1. MgTi in P4/nmm, (101) surface, 10.9 Å film: PBEsol+DMFT largest long-lived d-shell local moment in the paramagnetic state 0.537 μ_B, largest instantaneous d-electron local moment 1.829 μ_B, ratio of the quasiparticle effective mass to the band mass 1.271
2. BaMg₂MnSe₄ in P2₁/m, neutral Mn vacancy, supercell of 32 atoms: PBEsol+DMFT largest long-lived d-shell local moment in the paramagnetic state 4.485 μ_B, largest instantaneous d-electron local moment 4.547 μ_B
3. Na₂Nb₂Se₃S in P3m1: PBEsol+DMFT largest long-lived d-shell local moment in the paramagnetic state 0.032 μ_B, largest instantaneous d-electron local moment 1.688 μ_B
4. MnFeGa in I4mm, neutral Ga vacancy, supercell of 27 atoms: PBEsol+DMFT largest long-lived d-shell local moment in the paramagnetic state 0.791 μ_B, largest instantaneous d-electron local moment 2.228 μ_B
5. V6GeSb in Pm-3, Si substituting for Ge, 1 in 4: PBEsol+DMFT largest long-lived d-shell local moment in the paramagnetic state 0.257 μ_B, largest instantaneous d-electron local moment 1.900 μ_B
6. CaFePN in P4/nmm: PBEsol+DMFT largest long-lived d-shell local moment in the paramagnetic state 0.158 μ_B, largest instantaneous d-electron local moment 1.619 μ_B, ratio of the quasiparticle effective mass to the band mass 1.275
7. FeCo₃Pt₄ in I4/mmm: PBEsol+DMFT largest long-lived d-shell local moment in the paramagnetic state 2.887 μ_B, largest instantaneous d-electron local moment 3.052 μ_B
8. YTiSi₂O₇ in C2: PBEsol+DMFT largest long-lived d-shell local moment in the paramagnetic state 0.982 μ_B, largest instantaneous d-electron local moment 1.307 μ_B
9. MoCo₅Pt₆ in Immm: PBEsol+DMFT largest long-lived d-shell local moment in the paramagnetic state 1.524 μ_B, largest instantaneous d-electron local moment 1.857 μ_B, ratio of the quasiparticle effective mass to the band mass 2.861
10. RuCrP₂(010) surface in Pmc2₁, 12.2 Å thick film: PBEsol+DMFT largest long-lived d-shell local moment in the paramagnetic state 0.984 μ_B, largest instantaneous d-electron local moment 2.124 μ_B, ratio of the quasiparticle effective mass to the band mass 1.669
11. L12 Co₃Pd(111) surface, 4.1 Å thick film: PBEsol+DMFT largest long-lived d-shell local moment in the paramagnetic state 1.595 μ_B, largest instantaneous d-electron local moment 1.871 μ_B, ratio of the quasiparticle effective mass to the band mass 5.471
12. Ru₃FeGa₂ in P4/mmm: PBEsol+DMFT largest long-lived d-shell local moment in the paramagnetic state 2.459 μ_B, largest instantaneous d-electron local moment 2.733 μ_B
13. Zr₆PdIn in Pm3̄: PBEsol+DMFT largest long-lived d-shell local moment in the paramagnetic state 0.019 μ_B, largest instantaneous d-electron local moment 0.830 μ_B
14. Mn₄ZnN₃ in P6₃/mmc, Cd-on-Zn substitution, with 25% cadmium: PBEsol+DMFT largest long-lived d-shell local moment in the paramagnetic state 4.353 μ_B, largest instantaneous d-electron local moment 4.437 μ_B
15. TiVC(112̄0) surface in R3m, 4.5 Å thick film: PBEsol+DMFT largest long-lived d-shell local moment in the paramagnetic state 0.233 μ_B, largest instantaneous d-electron local moment 1.807 μ_B, ratio of the quasiparticle effective mass to the band mass 1.228
16. FeAl6Ge2 in P-62m, (10-10) surface, 5.8 Å film: PBEsol+DMFT largest long-lived d-shell local moment in the paramagnetic state 0.322 μ_B, largest instantaneous d-electron local moment 1.669 μ_B, ratio of the quasiparticle effective mass to the band mass 1.211
17. Ba₃FeC₄ in P1̄: PBEsol+DMFT largest long-lived d-shell local moment in the paramagnetic state 1.218 μ_B, largest instantaneous d-electron local moment 1.849 μ_B, ratio of the quasiparticle effective mass to the band mass 3.893
18. CrCo₇ in Fm3̄m, neutral antisite Co on the Cr sublattice, supercell of 32 atoms: PBEsol+DMFT largest long-lived d-shell local moment in the paramagnetic state 0.909 μ_B, largest instantaneous d-electron local moment 2.165 μ_B
19. CoNi3Al4 in P4/mmm: PBEsol+DMFT largest long-lived d-shell local moment in the paramagnetic state 0.331 μ_B, largest instantaneous d-electron local moment 1.324 μ_B
20. HfTa2Nb2, (0001) film, about 10 Å thick (on the ordered crystal's own axes): PBEsol+DMFT largest long-lived d-shell local moment in the paramagnetic state 0.235 μ_B, largest instantaneous d-electron local moment 1.779 μ_B, ratio of the quasiparticle effective mass to the band mass 1.070
21. SnGe₃RuP₄ in P1: PBEsol+DMFT largest long-lived d-shell local moment in the paramagnetic state 0.000 μ_B, largest instantaneous d-electron local moment 1.358 μ_B
22. TiPdTe₄ in P3̄m1: PBEsol+DMFT largest long-lived d-shell local moment in the paramagnetic state 0.237 μ_B, largest instantaneous d-electron local moment 1.567 μ_B
23. LaCr₂P₂ in I4/mmm: PBEsol+DMFT largest long-lived d-shell local moment in the paramagnetic state 0.973 μ_B, largest instantaneous d-electron local moment 2.183 μ_B, ratio of the quasiparticle effective mass to the band mass 2.056
24. Mn3SnGe2 in P6/mmm, Pb substituting for Sn, 1 in 6: PBEsol+DMFT largest long-lived d-shell local moment in the paramagnetic state 2.102 μ_B, largest instantaneous d-electron local moment 2.707 μ_B